Simulation summary

* Ti2WRuN4 in P-6m2: DFT-PBEsol minimum optical phonon frequency ω_min at the Γ point (imaginary modes negative) -47.41 1/cm
* copper(II) hexafluorotitanate (CuTiF6) in P-31c: SevenNet-l3i5 (machine-learned potential) minimum optical phonon frequency ω_min at the Γ point (imaginary modes negative) -116.2 1/cm
* Ti9Hg3CN2 in P-3m1: MACE-MPA-0 (machine-learned potential) minimum optical phonon frequency ω_min at the Γ point (imaginary modes negative) 73.00 1/cm
* MoTi2NbN4 in R3m: SevenNet-0 (machine-learned potential) minimum optical phonon frequency ω_min at the Γ point (imaginary modes negative) 67.47 1/cm
* TiNi5Cu10 in Cmmm: EAM (force field) minimum optical phonon frequency ω_min at the Γ point (imaginary modes negative) 103.1 1/cm
* Ca2Ni4AgP3 in P-4m2: PET-OMat-S (machine-learned potential) minimum optical phonon frequency ω_min at the Γ point (imaginary modes negative) 55.67 1/cm
* C6H2Cl2O4 in P21/c: r²SCAN+D3(BJ) minimum optical phonon frequency ω_min at the Γ point (imaginary modes negative) 65.42 1/cm
* Sc2Pt9Ga in P4/mmm: DFT-HSE06 minimum optical phonon frequency ω_min at the Γ point (imaginary modes negative) 59.66 1/cm
* HfTiS2Se2 in Cm: r²SCAN+rVV10 minimum optical phonon frequency ω_min at the Γ point (imaginary modes negative) 16.19 1/cm
* CdPb3Se2Te2 in R3m: PET-MAD-S 1.6 (machine-learned potential) minimum optical phonon frequency ω_min at the Γ point (imaginary modes negative) 34.37 1/cm
* diplatinum silicide (Pt2Si) in Fm-3m: PET-OMat-S (machine-learned potential) minimum optical phonon frequency ω_min at the Γ point (imaginary modes negative) 155.7 1/cm
* Ti5MoSi2 in P-4m2: PET-OMat-S (machine-learned potential) minimum optical phonon frequency ω_min at the Γ point (imaginary modes negative) 146.3 1/cm